Calculated properties

| crystal | symmetry | method | remark | ΔE$_{f}$ [eV/atom] |
|---|---|---|---|---|
| Sr$_{2}$IrPt$_{3}$Al$_{4}$ | P$\bar{4}$m2, No. 115 | GAM | - | -0.38 |
| C$_{18}$H$_{12}$N$_{2}$O$_{2}$ | C2, No. 5 | LDA | doubtful: it includes the strain energy of another functional's geometry | -0.03 |
| Ni$_{2}$CuSn | P4/mmm, No. 123 | LDA | - | -0.16 |
| Mg$_{2}$LaZnAs$_{3}$ | P6$_{3}$/mmc, No. 194 | GGA-PBEsol | - | -0.77 |
| MgTi2C | R3m | rev-vdW-DF2 | doubtful: it includes the strain energy of another functional's geometry | -0.50 |
| Ge$_{2}$H$_{12}$B$_{2}$N$_{2}$ | P2$_{1}$/c, No. 14 | HSE | doubtful: it includes the strain energy of another functional's geometry | -0.14 |
| Li$_{7}$Ni$_{3}$ | C2/m, No. 12 | LDA | doubtful: it includes the strain energy of another functional's geometry | 0.13 |
| SrBaSb | I4/mmm | optB88-vdW | doubtful: it includes the strain energy of another functional's geometry | -0.93 |
| Zn$_{2}$InSb$_{2}$ | P$\bar{3}$m1, No. 164 | r²SCAN | - | -0.04 |
| SnGe$_{2}$SiO$_{8}$ | Cmmm, No. 65 | r²SCAN | - | -2.07 |
| RbSbV$_{2}$O$_{6}$ | I$\bar{4}$2m, No. 121 | rSCAN | doubtful: it includes the strain energy of another functional's geometry | -2.05 |
| CaTlInPbBr$_{6}$ | R3, No. 146 | PET-OMat-S (machine-learned potential) | - | -1.34 |